Calculated properties

Q: What does DFT-PBEsol give for LiCsTeBr$_{4}$Cl$_{2}$ (C2) (at 8 GPa) (remark: doubtful)?
A: The mean electron effective mass is 0.92 m_e.

Q: What does DFT-PBEsol give for AgAuB2S4 (I-4)?
A: The mean electron effective mass is 0.42 m_e.

Q: What does PBEsol+D3(BJ) give for Xe (P63/mmc) (at 6 GPa) (remark: doubtful)?
A: The mean electron effective mass is 0.47 m_e.

Task: estimate the DFT (r2SCAN) result for MgPb3SnTe5 (R-3m) (R3m order with 14% unlike pairs).
Answer: mean electron effective mass 0.20 m_e

Task: estimate the DFT (LDA) result for ZrHf$_{2}$GeO$_{8}$ (P-42m).
Answer: mean electron effective mass 1.55 m_e

Task: estimate the DFT-PBEsol result for MgZnSn2P4O16 (C2/m) (+1.5% biaxial strain in the (001) plane).
Answer: mean electron effective mass 0.47 m_e

Task: estimate the HSE06+D3 result for C$_{8}$H$_{4}$N$_{2}$S$_{2}$ (P2$_{1}$/c) (at 6 GPa).
Answer: mean electron effective mass 3.74 m_e

Q: What does DFT-PBEsol give for HfTiO4 (Pm) (remark: doubtful)?
A: The mean electron effective mass is 2.09 m_e.